First-principles data

formula & space group & theory & remark & enthalpy of mixing ΔH_mix from the Cm end members Ta₂TiO₆ and Ta₂VO₆ [meV/atom] \\
\hline
VTiTa₄O₁₂ & Cm & BEEF-vdW & doubtful: it includes the strain energy of another functional's geometry & 0.455 \\